Computed values

* the reaction Al(CH3)2Cl* → Al(CH3)Cl* + CH3* on Al/Ni-terminated NiAl(110) precovered with 2.4 dmap per nm², 1.64 nm² cell, dmap: 1-dimethylamino-2-propoxide: rev-vdW-DF2 (remark: the layer has a lower arrangement that the search missed; the barrier may be too high, as the path starts above the reactants' lowest state; the layer rearranges into a higher form than its reference, and a lower one may exist) d(Al–C) at the transition state for the bond being cleaved 2.81 Å, imaginary frequency of the transition state (magnitude, rigid slab) 18 1/cm, net charge on the adsorbate at the saddle point (Bader partitioning) -0.11 e, zero-point energy contribution to the forward activation barrier -0.01 eV